Calculated properties

r²SCAN run on NbC in #225, Bi impurity, chemical potentials bounded by the elemental phases or spontaneous vacancy formation, competing compounds not considered (remark: this method missed its lab check; this route is in doubt) finished: activation energy for Nb-vacancy-mediated diffusion at equilibrium under Nb-rich conditions, referenced to the most stable site = 6.59 eV, Nb-rich equilibrium activation enthalpy of diffusion via V_C, with its most stable site as the zero of energy = 6.04 eV, C-rich equilibrium activation enthalpy of diffusion via V_Nb, with its most stable site as the zero of energy = 6.53 eV, activation energy for C-vacancy-mediated diffusion at equilibrium under C-rich conditions, referenced to the most stable site = 6.23 eV
r²SCAN+rVV10 run on α-cristobalite SiO2(101) with 4.9 single silanols per nm², reaction O-SiH3* + tBuOH → O-SiH2(OtBu)* + H2 (co-reactant's ligand exchange; following O-H* + SiH3(NiPr2) → O-SiH3* + HNiPr2; the grafted Si is bonded to one O of the surface), 1.63 nm² cell finished: TS bond length of the new Si-O bond = 1.77 Å, TS bond length of the new H-O bond = 1.41 Å, H–H separation in the transition state (bond formed in the reaction) = 1.06 Å, interatomic O-H distance at the TS for the shorter of two bonds that break = 1.06 Å, interatomic O-H distance at the TS for the longer of two bonds that break = 1.16 Å, saddle-point distance R(Si···H) of the bond broken in the reaction = 1.82 Å
HSE06 ΔSCF on r²SCAN+rVV10 geometries run on am-HfO2 with a surface OH concentration of 6.7 per nm², Si atom (bonded to O and 3 C) of intact adsorbed SiMe3(OH), surface concentration Γ = 0.84 nm⁻² (remark: its lab check passed, but had no case like this; one small patch, and a learned potential made the glass) finished: binding energy Eb of the silicon 2p3/2 level with respect to the vacuum level of the surface without adsorbates (calibrated to one measured line) = 105.82 eV
rev-vdW-DF2//r²SCAN+rVV10 run on fluorinated rutile TiO2(110), with 5.2 terminal F and 5.2 bridging F per nm², etch step *TiF + *O + HF(g) + H2O(g) → *TiF-F + *O-H + H2O(g) (HF splitting its H-F bond over TiF and O, with H2O as the proton's relay), 1.15 nm² cell (remark: not checked against measurements; sensitive to the slab's thickness; the surface is metastable, as it has a lower form) finished: total binding energy of the two co-adsorbed molecules before reaction (negative if bound) = -0.72 eV, overall reaction energy, separated reactants to separated products = 0.73 eV
rev-vdW-DF2 run on SiCl2 adsorbed on Ru/Si-terminated CsCl-type RuSi(110) precovered with 14.4 Si per nm², 0.97 nm² cell (remark: this method missed its lab check on clean surfaces; the surface itself rearranges) finished: adsorption energy, with more negative values meaning stronger binding = -1.76 eV, adsorption energy penalty vs. the clean surface (positive = weaker binding) = 0.78 eV
G0W0@ωB97X-D3(BJ)//ωB97X-D3(BJ) run on gaseous benzotriazole (remark: not checked against measurements) finished: negative of the energy of occupied level 14 relative to vacuum, counted from the highest, degenerate levels grouped = 20.2 eV, negative of the energy of occupied level 15 relative to vacuum, counted from the highest, degenerate levels grouped = 20.9 eV, negative of the energy of occupied level 16 relative to vacuum, counted from the highest, degenerate levels grouped = 21.0 eV, negative of the energy of occupied level 17 relative to vacuum, counted from the highest, degenerate levels grouped = 24.2 eV, negative of the energy of occupied level 18 relative to vacuum, counted from the highest, degenerate levels grouped = 26.9 eV, negative of the energy of occupied level 19 relative to vacuum, counted from the highest, degenerate levels grouped = 28.1 eV
r²SCAN+rVV10//rev-vdW-DF2 run on AlH(CH3)2_ad → AlH(CH3)_ad + CH3_ad on F-precovered RuAl(100) (Al-term., 13.0 F_ad/nm²), supercell area of 1.07 nm² (remark: the same calculation in rev-vdW-DF2 missed its lab check on clean surfaces' barriers; the surface itself rearranges; the barrier may be too high, as the path starts above the reactants' lowest state; the saddle has no imaginary mode on a rigid slab; the layer rearranges into a higher form than its reference, and a lower one may exist; the saddle is mainly another motion than the bond's breaking) finished: barrier height from the adsorbed reactant to the transition state = 1.09 eV
r²SCAN run on 4H-SiC, (As_Si + V_Si) complex, lowest-energy configuration for each charge state (remark: not checked against measurements) finished: lowest principal elastic dipole moment at charge -2 and EF = Ev (positive sign: defect expands the lattice) = 2.4 eV, intermediate principal value of the elastic dipole tensor (positive = expansive) for charge state -2, Fermi level at the VBM = 7.5 eV, elastic dipole tensor, max. principal value (q = -2, EF at VBM, > 0 for expansion) = 14.7 eV
HSE06 run on O vacancy with added H and F near the interface of nitrided SiO2 on the polar faces of 4H-SiC, 0.9 Å deep in nitrided amorphous SiO2, counted from interface 1 (Si face (0001) of 4H-SiC) (remark: one site in one model; a metastable level; this method missed its lab check) finished: Et − Ev (+2/+1), 4H-SiC = 1.60 eV
DD-RSH-CAM run on monoclinic As2Se3 in #14, Sr_As, site 4e (3 × Se, mean bond length 2.42 Å) (remark: this charge state isn't settled) finished: r_min(Sr–Se), charge state q = +3 = 3.04 Å, Sr displacement from the ideal lattice site, charge state +3 = 1.42 Å, r_min(Sr–Se), charge state q = +1 = 3.05 Å, Sr displacement from the ideal lattice site, charge state +1 = 1.25 Å, r_min(Sr–Se), charge state q = -1 = 2.97 Å, Sr displacement from the ideal lattice site, charge state -1 = 0.79 Å
GGA-PBEsol run on Sb monomer at an A step (square microfacet) on Au(111) (remark: not checked against measurements) finished: ΔE_ads at the bottom of the step, from the free atom (negative for exothermic adsorption) = -4.236 eV
harmonic transition-state theory on RPBE//rev-vdW-DF2 run on the reaction Al(CH3CH(CH2)CH3)3Cl* + NiCl* → Al(CH3CH(CH2)CH3)2Cl* + Ni(CH3CH(CH2)CH3)Cl* on Al-terminated Ni2Al3(10-11) (remark: the saddle is only one stage's, and another may be higher; DFT didn't follow the whole path; the saddle is mainly another motion than the bond's breaking) finished: log₁₀(k1/s⁻¹), forward step, per site with θ = 1 for each adsorbed reactant, T = 200 °C = 4.2, log₁₀(k1/s⁻¹), forward step, per site with θ = 1 for each adsorbed reactant, T = 300 °C = 5.6, log₁₀(k1/s⁻¹), forward step, per site with θ = 1 for each adsorbed reactant, T = 400 °C = 6.7, log10 of the reverse rate constant in s⁻¹ at 300 °C, per site at unit coverages = 2.6
r²SCAN run on single Ar atom inserted into amorphous Ti35Al15N50, in one cell, at the highest saddle of the easiest endless path, with nearby atoms Ti 2.32, N 2.44, Al 2.51, N 2.52, N 2.57, Ti 2.59, Al 2.61 Å away (remark: a learned potential made the glass) finished: Ar Bader charge = -0.18 e, Ar partial volume (approx.) = 14.2 Å³, max. displacement u_max of the host atoms (reached by N) = 2.30 Å
TASK on r²SCAN geometries run on Cd-doped GaP (F-43m, 6.25% of Ga sites substituted, 1.5×10²¹ cm⁻³), neutral dopants in a periodic supercell, undoped r2SCAN lattice parameters, without SOC (remark: not checked against measurements) finished: εv − εF = 0.303 eV, depth of the Fermi level below the CBM = 2.597 eV
r²SCAN ΔSCF run on hexagonal La2O3 in P-3m1, Ge on La's site, charge -3, atom: Ge with 2 O at 2.00 to 2.09 Å and 2 La at 3.15 to 3.24 Å, part of the defect (remark: such values missed their lab check) finished: Ge 2p core-level binding energy shift relative to substitutional Ge on the La site in charge state +1 = -2.91 eV, initial-state contribution to the Ge 2p core-level shift relative to substitutional Ge on the La site in charge state +1 = -2.02 eV, final-state component of the Ge 2p CLS (vs. Ge_La with q = +1) = -0.89 eV
B3LYP-D4/C-PCM run on transition state 2 of the MoO2(OH)-OMoO2OH + HF2⁻ reaction in aqueous solution (Mo–O scission, cluster model of MoO3), 6 further explicit waters, etchant at 1 mol/L, a path on which the metal first binds the new group; at this point: Mo-F forms and H transfer finished: molybdenum–oxygen separation along the bond to the leaving group = 1.880 Å, unsigned wavenumber of the imaginary mode = 52 cm-1, incipient Mo–F bond length = 3.490 Å, angle θ between the incipient bond and the bond to the leaving group (LG) = 72 °
r²SCAN+rVV10//rev-vdW-DF2 run on dissociation step *cyclo[CH(SiCl3)CHCHCHCH] → *C5H5 + *SiCl3 on HfSi(210) (Si-terminated, axes b < c < a) (remark: the same calculation in rev-vdW-DF2 missed its lab check) finished: barrier height from the adsorbed reactant to the transition state = 0.68 eV, apparent activation energy relative to the gas-phase reactant = -0.53 eV
HSE06-D3(BJ)//r²SCAN+rVV10 run on OH-covered a-InGaZnO4 with 6.9 OH nm⁻², reaction O-H* + O-SiH2(NEt2)* → (O)2SiH2* + HNEt2 (later ligand exchange; following O-H* + SiH2(NEt2)2 → O-SiH2(NEt2)* + HNEt2; the grafted Si is bonded to one O of the surface), 1.16 nm² supercell (remark: r2SCAN+rVV10 missed its lab check on barriers; may be largely strain; one patch of a glass that a learned potential made; the path ends above the lowest product, and the step's own rise may be far lower) finished: overall barrier height, largest energy difference between any state and a later, higher one, counting desorption = 1.68 eV
r²SCAN with semicore states run on amorphous ternary oxide containing gallium and zinc in a mole ratio of 5 to 1, Ga atom (bonded to 4 O at 1.84 to 1.90 Å) (the higher in coupling of 2 such), melt-quench model no. 7, without defects (remark: such values missed their lab check; a learned potential made the glass; the sign means little, as η is near 1) finished: C_Q(⁷¹Ga) = 19.8 MHz
HSE06 run on AlN, (Sc_Al + Sc_Al) complex, lowest-energy configuration for each charge state (remark: not checked against measurements) finished: relaxation volume in charge state 0 = 13.8 Å³, slope of the defect formation energy versus biaxial strain in the (001) plane (tensile positive) for charge state 0 = -371 meV/%, rate of change of the formation energy with uniaxial-stress tensile strain along [100], q = 0, lowest value over orientations = -134 meV/%, dE_f/dε for uniaxial stress ∥ [100] (ε > 0 in tension, q = 0, max. over orientations) = -130 meV/%
LAK on r²SCAN geometries run on amorphous ternary oxide containing gallium and zinc in a mole ratio of 2 to 1, Ga atom (neighbours O at 1.87, 1.91 and 1.94 Å; nearest metal Zn at 2.85 Å; 3.33 Å from the defect) with the most spin in its sphere at an O vacancy holding one H (charge 0; as H on metal; the missing O was bonded to 2 Ga and 2 Zn; nearest metals Zn at 1.9 Å, Ga at 2.0 Å, Zn at 2.4 Å, Ga at 2.4 Å and Zn at 3.4 Å) (remark: a learned potential made the glass; it may ionize in a larger cell; this form is never the stable one in HSE06) finished: s-channel spin population in the atom's projector augmented-wave sphere = 0.145 electrons, p-electron spin moment of the atom within its PAW sphere = 0.078 electrons, atomic d spin population ρd within the PAW radius = 0.009 electrons
r²SCAN run on amorphous In-Ga oxide (In:Ga = 2:1), In atom (with a share of the trapped electrons; neighbours O at 2.12, 2.23, 2.28 and 2.43 Å; nearest metal Ga at 2.96 Å; 1.72 Å from the defect) at an O vacancy (charge 0; the missing O was bonded to 2 In and 1 Ga; nearest metals In at 1.7 Å, Ga at 1.9 Å, In at 2.4 Å, In at 3.4 Å and In at 3.4 Å) (remark: not checked against measurements; a learned potential made the glass; it may ionize in a larger cell; with the core hole its sign may differ) finished: initial-state indium 1s core-electron binding energy minus its mean value in the film without defects = 0.23 eV, In 1s BE shift (initial state only, same atom, defective minus pristine) = 0.12 eV
r²SCAN on r²SCAN+rVV10 geometries run on bridged organosilica glass (SiCOH) with 25% CH2 and 75% O bridges (simulated as Si32C16O48H32), reaction Si-C + CH3OH → Si-OCH3 + H-C of one molecule with one Si-C bond, attack on Si bonded to 2 O and 2 C, cleaving one typical 1.86 Å bond to C that carries 2 H and 2 Si, at 108°, 110° and 118° to that bond (remark: not checked against measurements; the glass is a bond-switching model) finished: E(pre-reaction complex) − E(empty glass) − E(free molecule) = -0.34 eV
PBEsol ΔSCF on r²SCAN+rVV10 geometries run on chlorinated α-Al2O3(0001), with 5.1 terminal Cl and 5.1 bridging OH per nm², surface Al atom (bonded to 3 O and Cl, and to O of the adsorbate; 1.9 Å below the adsorbate-free surface's top heavy atom; one of 2 alike) beside the adsorbed product of the step O-H* + Ti(OiPr)4 → O-Ti(OiPr)3* + iPrOH, coverage 0.73 per nm² (remark: its lab check passed, but had no case like this; the product may have lower forms) finished: binding energy offset of the aluminum 2p3/2 photoemission peak from the substrate's own peak = 0.29 eV
TASK on r²SCAN geometries run on Si-doped GaSb (F-43m, 5.5×10²⁰ cm⁻³, 3.12% of Ga sites substituted), non-SOC calculation, ordered array of charge-neutral dopants, undoped r2SCAN+rVV10 cell parameters (remark: not checked against measurements) finished: electron Fermi energy (EF − Ec) from the unperturbed host band structure at the same carrier concentration = 0.546 eV, rigid-band DOS at EF of the host at the same n-type carrier concentration = 2.8e+21 per eV per cm³
r²SCAN run on O-for-N substitution at a threefold N bonded to two Ga and one Al, close to the interface between Si3N4 and the polar faces of Al0.25Ga0.75N, depth 1.0 Å in the Al0.25Ga0.75N, N-polar (000-1) face against Si3N4, interface 2 (remark: one site in one model; the defect moves or rebonds away from this site; not checked against measurements) finished: passivation energy relative to molecular O2 and N2, EF at Al0.25Ga0.75N mid-gap, negative when exothermic = -3.56 eV
spin-polarized r²SCAN+rVV10 on geometries relaxed without spin run on a shorted capacitor of polar (Pca21) Hf0.5Zr0.5O2 (001) between Ta-ended TaN(111) electrodes, 8 cation planes thick, ordered alloy, rock-salt TaN strained to fit the film, abrupt single-domain model, polarization counted from cubic fluorite, with 1/2 O removed and 1/2 F added for each outermost cation at its top interface, at the top electrode (remark: the same calculation in r2SCAN+rVV10 missed its lab check; an electrode reconstructed; includes any change in the interface's bonding) finished: change in electron Schottky barrier height on polarization reversal (P away from minus toward the electrode) = -0.38 eV
ωB97M-V/SMD//B3LYP-D4 with 12 explicit outer waters and a learned potential's vibrations run on the aqueous conversion of [Sc(NO3)(OH)(H2O)4]⁺ (pentagonal bipyramidal, singlet, ligand bound by 2 O) to [Sc(NO3)(OH)(H2O)5]⁺ (capped trigonal prismatic, singlet, ligand bound by 1 O), balanced by liquid water; ligand, in any protonation state: nitrate (remark: not checked against measurements; unsure by about 10 kJ/mol) finished: Gibbs energy change under standard-state conditions at 25 °C = 13.0 kJ/mol
DD-PBE0 on HSE06 geometries run on GaN, (Ca_Ga + Fe_Ga) complex, charge +1, spin 5/2, about Cs symmetry, nucleus: Ga with 4 N at 1.92 to 1.97 Å, 5.29 Å from the atom with the most spin (remark: the ground state is unsure) finished: nuclear quadrupole coupling constant (NQCC) of gallium-69 = 20.9 MHz, Voronoi spin population of the atom = -0.006 electrons
HSE06 on r²SCAN geometries run on a-InGaZnO (In:Ga:Zn = 2:1:1), O atom (bonded to 1 In, 1 Ga and 1 Zn; to 1 In, 1 Ga and 2 Zn without the defect; 2.92 Å from the defect) at an O vacancy (charge +2; the missing O was bonded to 1 In, 2 Ga and 1 Zn; nearest metals Ga at 2.1 Å, Ga at 2.3 Å, In at 2.7 Å, Ga at 3.0 Å and Zn at 3.0 Å) (remark: such values missed their lab check; a learned potential made the glass; includes a lasting rearrangement of the glass) finished: C_Q (e²qQ/h) of ¹⁷O = 2.60 MHz
LAK on r²SCAN geometries run on amorphous ternary oxide containing indium and gallium in a mole ratio of 1 to 1, O atom (bonded to 3 Ga; 2.59 Å from the defect) at interstitial H (charge -1; as a hydroxyl; nearest metals Ga at 2.4 Å, In at 2.5 Å, In at 2.6 Å, Ga at 2.6 Å and Ga at 2.8 Å) (remark: such values missed their lab check; a learned potential made the glass; it may ionize in a larger cell; metals trap two of the electrons, and in HSE06 such forms are almost never as stable as charge +1; includes a lasting rearrangement of the glass) finished: C_Q (e²qQ/h) of ¹⁷O = 5.53 MHz
HSE06 run on ordered Mg0.5Zn0.5Se in #115, W_Mg, alloy with ordered site occupancies finished: zero-phonon line energy E_ZPL for capture of an electron by the defect with charge +2 = 1.50 eV, Franck-Condon shift dFC for capture of an electron by a center of charge +2 = 0.42 eV, average phonon energy for electron capture in charge state +2 = 23 meV, lower limit of the Huang-Rhys parameter for electron capture at q = +2 = 18.1, classical energy barrier to non-radiative electron capture by the defect in charge state +2 = 0.68 eV, luminescence band maximum for radiative capture of an electron by the defect with charge +2 = 1.08 eV